Calculations on interstitial H in amorphous In-Ga-Zn oxide (In:Ga:Zn = 2:2:1) with DD-PBE0 + transition-state theory with r2SCAN prefactors (remark: a learned potential made the glass; the activation energy is too high, to judge by measurements) yield a standard deviation over samples of the activation energy of the defect's diffusivity (charge +1, 100 to 400 °C) of 0.15 eV.